transition-state theory on ωB97M-V//r²SCAN+rVV10 run on amorphous HfO2 with 6.7 F per nm², reaction [C6H6N]H* + Ru(EtCp)2 → [C6H6N]Ru(EtCp)* + EtCpH (Ru(EtCp)2 = bis(ethylcyclopentadienyl)ruthenium) at a full inhibitor layer of aniline (bound by aniline → aniline*; 3.3 per nm²), less one molecule per cell,, 1.19 nm² cell, gas at 10 Pa (remark: not checked against measurements; an unconfirmed saddle; one patch of a glass that a learned potential made; other bonds change too; the slab has a lower form; with estimated vibrations) finished: Arrhenius activation energy of the reaction from the adsorbed state (250 °C) = 3.56 eV, log10 of the rate constant of the reaction from the adsorbed state in s⁻¹ (250 °C) = -21.0, log10 of the reverse rate constant in s⁻¹ (250 °C) = 2.1, log10 of the reaction probability per collision (250 °C) = -28.5
transition-state theory on ωB97M-V//r²SCAN+rVV10 run on (0001) facet of hexagonal La₂O₃ bearing 10.0 hydroxyl (OH) groups per square nanometer, reaction HfCl4 → HfCl3* + Cl* at a full inhibitor layer of aniline (bound by aniline + OH* → C6H6N* + H2O; 3.3 per nm²), 1.20 nm² cell, gas at 10 Pa (remark: not checked against measurements; a surface atom is drawn up, over an unknown barrier; from a constrained structure, not a true saddle; other bonds change too; the product can fall back, so it assumes a further step that takes 1 s; the slab has a lower form; the surface has many forms, and lower ones may exist; the top may be a constrained point on the way into the layer; with estimated vibrations) finished: log10 of the net rate per site in s⁻¹, ignoring competing reactions (150 °C) = -2.7, log10 of the net rate per site in s⁻¹, ignoring competing reactions (250 °C) = -3.2, log10 of the net rate per site in s⁻¹, ignoring competing reactions (350 °C) = -4.8
rev-vdW-DF2//r²SCAN+rVV10 run on clean Cu(111) surface, reaction C6H5S* + H2 → PhSH + H* at a full inhibitor layer of benzenethiol (bound by PhSH → C6H5S* + ½ H2; 5.4 per nm²), 1.48 nm² cell (remark: r2SCAN+rVV10 missed its lab check on layers' densities and losses) finished: reaction energy (from the separated reactants to the adsorbed products) = 0.37 eV, reaction energy (from the separated reactants to the separated products) = 1.07 eV, reaction energy (from the separated reactants to the separated products, with the surface annealed) = 0.59 eV, desorption energy of the gaseous product = 0.70 eV
optB88-vdW//r²SCAN+rVV10 run on a-SiO₂ with a surface OH coverage of 4.1 per nm², reaction [C8H17O3P]H* + MoCl5 → [C8H17O3P]MoCl4* + HCl at a full inhibitor layer of octylphosphonic acid (bound by OctPO3H2 + OH* → PC8H18O3* + H2O; 4.1 per nm²), less one molecule per cell,, 1.45 nm² cell (remark: not checked against measurements; from a constrained structure, not a true saddle; one patch of a glass that a learned potential made; the products lie above the transition state; the reference layer relaxed to a lower form; the slab has a lower form) finished: transition-state energy (relative to the separated reactants) = 0.44 eV
r²SCAN+rVV10 run on bare TiN(100) surface, reaction TiBr4 → TiBr3* + Br*, 1.16 nm² cell (remark: this method missed its lab check on barriers) finished: activation barrier (from the adsorbed state) = 0.98 eV, transition-state energy (relative to the separated reactants) = -3.37 eV
transition-state theory on r²SCAN+rVV10 run on bare W(110), reaction HfCpCl3 → Hf(C5H5)Cl2* + Cl* (HfCpCl3 = trichloro(cyclopentadienyl)hafnium) at a full inhibitor layer of aniline (bound by aniline → C6H6N* + ½ H2; 2.7 per nm²), 1.48 nm² cell, gas at 10 Pa (remark: not checked against measurements; from a constrained structure, not a true saddle; the top may be a constrained point on the way into the layer; with estimated vibrations) finished: Arrhenius activation energy of the reaction from the adsorbed state (250 °C) = 0.16 eV, log10 of the prefactor of the reaction from the adsorbed state in s⁻¹ (250 °C) = 12.2, log10 of the rate constant of the reaction from the adsorbed state in s⁻¹ (250 °C) = 10.7, log10 of the reverse rate constant in s⁻¹ (250 °C) = 9.4, log10 of the forward rate per site in s⁻¹, ignoring the reverse reaction (250 °C) = 3.3
transition-state theory on rev-vdW-DF2//r²SCAN+rVV10 run on clean Ru(0001) surface, reaction [C6H15O3Si]* + HfCp2Me2 → Me* + [C6H15O3Si]Hf(C5H5)2Me* (HfCp2Me2 = bis(cyclopentadienyl)dimethylhafnium) at a full inhibitor layer of trimethoxy(propyl)silane (bound by Si(nPr)(OMe)3 → SiC6H15O3* + ½ H2; 1.9 per nm²), less one molecule per cell,, 1.57 nm² cell, gas at 10 Pa (remark: not checked against measurements; from a constrained structure, not a true saddle; the product can fall back, so it assumes a further step that takes 1 s; with estimated vibrations) finished: log10 of the net rate per site in s⁻¹, ignoring competing reactions (150 °C) = -11.2, log10 of the net rate per site in s⁻¹, ignoring competing reactions (250 °C) = -10.2, log10 of the net rate per site in s⁻¹, ignoring competing reactions (350 °C) = -10.9
transition-state theory on r²SCAN+rVV10 run on a-Al₂O₃ with a surface OH coverage of 7.2 per nm², reaction O-H* + Si3H8 → O-SiH2(SiH3)* + SiH4, 1.11 nm² cell, gas at 10 Pa (remark: this method missed its lab check on sticking probabilities; one patch of a glass that a learned potential made; other bonds change too; the slab has a lower form; with estimated vibrations) finished: log10 of the reverse rate constant in s⁻¹ (250 °C) = -5.7, log10 of the reaction probability per collision (250 °C) = -8.7